{"compound": "Al₃NPAs", "space_group": "Imm2", "system": "(001)-plane biaxial strain: -3%", "method": "PBEsol on HSE06 bands with spin–orbit coupling", "remark": "doubtful", "direction-averaged μ_e at room temperature [cm2/V·s]": 1151, "average electron mobility in the strained plane at room temperature [cm2/V·s]": 972.3, "out-of-plane electron mobility at room temperature under in-plane strain [cm2/V·s]": 1509, "directionally averaged hole mobility at room temperature [cm2/V·s]": 48.09, "300 K average hole mobility in the plane of the applied strain [cm2/V·s]": 71.33, "out-of-plane hole mobility at room temperature (normal to the strain plane) [cm2/V·s]": 1.631}
{"compound": "CaAgZnSi₂", "space_group": "I4̄m2", "method": "RPA@r2SCAN", "formation energy [eV per atom]": -0.25}